Pt<sub>5</sub>In (#189); optB86b-vdW; formation energy from the elements -0.18 eV/atom
Sr<sub>2</sub>HfAlO<sub>6</sub> (#225); SCAN; formation energy from the elements -3.35 eV/atom
Ca6Mg2C (Fm-3m); GGA-PBEsol; formation energy from the elements 0.00 eV/atom
Nb<sub>3</sub>Mo<sub>2</sub>Ru (#123); optB88-vdW; formation energy from the elements -0.20 eV/atom
Sc<sub>2</sub>BaSnO<sub>6</sub> (#146); WC (remark: doubtful: it includes the strain energy of another functional's geometry); formation energy from the elements -2.86 eV/atom
BaPt2Sn2 (I4/mmm); vdW-DF-cx (remark: doubtful: it includes the strain energy of another functional's geometry); formation energy from the elements -0.73 eV/atom
Nb2WMo3 (Cmm2); PET-OMAD-S (machine-learned potential); formation energy from the elements -0.02 eV/atom
W<sub>2</sub>Mo<sub>2</sub>Ge<sub>3</sub>Si<sub>5</sub> (#99); optB88-vdW; formation energy from the elements -0.03 eV/atom
NiCuGa<sub>2</sub> (#119); PET-OMat-S (machine-learned potential); formation energy from the elements -0.18 eV/atom
Cu<sub>6</sub>Ag<sub>2</sub>Ge (#44); HSE; formation energy from the elements 0.06 eV/atom
Si<sub>2</sub>CGe (#156); GGA-PBEsol; formation energy from the elements 0.32 eV/atom
Al3GaAsSb3 (Pmm2); PET-MAD-S 1.6 (machine-learned potential); formation energy from the elements -0.30 eV/atom
BaLaNiO<sub>4</sub> (#107); HSE; formation energy from the elements -2.34 eV/atom
BaPbSO<sub>6</sub> (#149); GGA-PBEsol; formation energy from the elements -1.45 eV/atom
Pb6S5Te (C2/m); r²SCAN; formation energy from the elements -0.64 eV/atom
Ba<sub>2</sub>SrCa<sub>7</sub>Cd<sub>2</sub> (#107); rev-vdW-DF2 (remark: doubtful: it includes the strain energy of another functional's geometry); formation energy from the elements -0.10 eV/atom
Sr<sub>4</sub>Ag (#221); HSE; formation energy from the elements -0.07 eV/atom
Ti<sub>3</sub>Mo<sub>3</sub>Ge<sub>2</sub>Si (#189); DFT-LDA; formation energy from the elements -0.55 eV/atom
Zn<sub>3</sub>HgS<sub>2</sub>Se<sub>2</sub> (#5); HSE; formation energy from the elements -0.75 eV/atom
BaNiCu (#187); r²SCAN; formation energy from the elements 0.11 eV/atom
Mg<sub>2</sub>CdZnS<sub>4</sub> (#111); GGA-PBEsol; formation energy from the elements -1.05 eV/atom
lanthanum yttrium oxide (LaYO<sub>3</sub>) (#187); r²SCAN; formation energy from the elements -3.51 eV/atom
V<sub>3</sub>Si<sub>2</sub>Ge<sub>4</sub> (#5); GGA-PBEsol; formation energy from the elements -0.35 eV/atom
Li4Zr2Se3S3 (Cm); r²SCAN; formation energy from the elements -1.58 eV/atom
rhodium monoarsenide (RhAs) (#62); r2SCAN+rVV10; formation energy from the elements -0.53 eV/atom
Zn<sub>2</sub>BiS (#166); HSE; formation energy from the elements -0.23 eV/atom
MgCd<sub>2</sub>HgSe<sub>4</sub> (#156); GGA-PBEsol; formation energy from the elements -0.63 eV/atom
Mn<sub>5</sub>Fe (#189); DFT-LDA (remark: doubtful: it includes the strain energy of another functional's geometry); formation energy from the elements -0.07 eV/atom
CaSc<sub>2</sub>Se<sub>4</sub> (#97); GGA-PBEsol; formation energy from the elements -1.52 eV/atom
Ti3TaIn2 (P4/mmm); GGA-PBEsol; formation energy from the elements -0.18 eV/atom
MgCdSi<sub>2</sub>Sb<sub>2</sub>P<sub>2</sub> (#5); r²SCAN; formation energy from the elements -0.18 eV/atom
Zr3Se2S (R32); r²SCAN; formation energy from the elements -1.65 eV/atom